Computed values

| Crystal | Space group | Functional | Theoretical band gap [eV] |
|---|---|---|---|
| Ga2IrO6 | C2 | HSE06 hybrid DFT | 1.34 |
| TiGeO3 | R-3 | HSE06 hybrid DFT | 1.91 |
| Ba4Mg5In2P8 | Fddd | HSEsol | 1.19 |
| AlSiP | P3m1 | HSE06 hybrid DFT | 1.64 |